Calculated properties

Ni4La2Ge3Sb [P4mm] by DFT (r2SCAN) => reflectance (450 nm) 38 %, reflectance (550 nm) 42 %, reflectance (633 nm) 47 %, reflectance (650 nm) 47 %
ordered NiIn0.2Al0.8 [P4/mmm] by DFT (r2SCAN) => electrons per atom (filled shells, Al 3p) 2.4, band centre from the Fermi level (filled shells, Al 3p) -4.52 eV
GaY4SbTe2 [P2/m] by r2SCAN+rVV10 => electrons per atom (filled shells, Y 4d) 2.0, band centre from the Fermi level (filled shells, Y 4d) -2.52 eV, electrons per atom (filled shells, Ga 4s) 1.2, band centre from the Fermi level (filled shells, Ga 4s) -5.84 eV, electrons per atom (filled shells, Ga 4p) 2.6, band centre from the Fermi level (filled shells, Ga 4p) -0.97 eV
Na2MgIrO4 [P2/m] by DFT (r2SCAN) => formation energy -1.8 eV per atom
SnMgLa6 [P4/mmm] by DFT (r2SCAN) (remark: metallic, and in good metals electrons carry most of the heat) => bulk over shear modulus 1.90, longitudinal sound speed 3.09 km/s, transverse sound speed 1.72 km/s, mean sound speed 1.91 km/s, Debye temperature 178 K, minimum lattice thermal conductivity 0.35 W/(m K)
Zr4HfN6 [Cmcm] by DFT (r2SCAN) => field gradient Vzz (Hf) 39.7 ×10²¹ V/m², field gradient's asymmetry (Hf) 0.84, quadrupole coupling size (Hf) 3233 MHz, highest NQR line (Hf) 640 MHz
AlHf3B4 [Pmmm] by DFT (r2SCAN) => mean interband ε2 from 800 to 2500 nm 29
Na2LiCeF8 [P2/m] by r2SCAN shifted to the HSE06 gap => refractive index at long wavelengths 1.54, electronic permittivity 2.38, refractive index at 589 nm 1.57, birefringence at long wavelengths 0.159, birefringence at 589 nm 0.184, Abbe number 26